DFT results

Calculations on an InGa$_5$N$_6$(100) slab (C2, No. 5) (9.7 Å thick) with HSE06 yield an E$_{vac}$ − E$_{VBM}$ of 6.4 eV.

With optPBE-vdW, we obtain for In$_6$Ga$_2$PNAs$_6$ (P1, No. 1) (remark: doubtful: it includes the strain energy of another functional's geometry) a ΔE$_f$ of -0.1 eV per atom.